## α-cristobalite SiO2(101) slab with 4.9 single Si–OH groups per square nanometer of surface, reaction Zr-O-H* + LaCp3 → Zr-O-La(C5H5)2* + CpH (next cycle's ligand exchange; following O-H* + ZrCl4 → O-ZrCl3* + HCl and then O-ZrCl3* + H2O → O-ZrCl2(OH)* + HCl and then O-ZrCl2(OH)* + H2O → O-ZrCl(OH)2* + HCl and then O-ZrCl(OH)2* + H2O → O-Zr(OH)3* + HCl; the grafted Zr is bonded to one O and one OH of the surface), computational cell spanning 1.63 nm^2
HSE06-D3(BJ)//r²SCAN+rVV10 results
calculated pre-reaction bandgap of the thin slab with surface states included: 7.47 eV
slab HOMO energy vs. vacuum before reaction: -8.60 eV
lowest unoccupied energy level of the starting slab with respect to vacuum: -1.13 eV
calculated transition-state bandgap of the thin slab with surface states included: 4.01 eV
calculated E_LUMO − E_HOMO of the thin slab after the step (surface states counted, any volatile product removed): 4.58 eV
E_HOMO − E_vac of the slab after the reaction step with any gaseous product removed: -6.12 eV